## gaseous MoCl3(NEt2), name: trichloro(diethylamido)molybdenum
ωB97X-D3(BJ) results
largest chlorine–molybdenum–nitrogen bond angle: 114 deg

## gaseous MoCl3(NEtMe)⁻, quartet, anion of: trichloro(ethylmethylamido)molybdenum
ωB97X-D3(BJ) results
largest chlorine–molybdenum–nitrogen bond angle: 125 deg

## gaseous MoCl3(NMe2)⁻, quartet, anion of: trichloro(dimethylamido)molybdenum
ωB97X-D3(BJ) results
largest chlorine–molybdenum–nitrogen bond angle: 126 deg

## gaseous MoCl3(NEt2)⁻, quartet, anion of: trichloro(diethylamido)molybdenum
ωB97X-D3(BJ) results
largest chlorine–molybdenum–nitrogen bond angle: 125 deg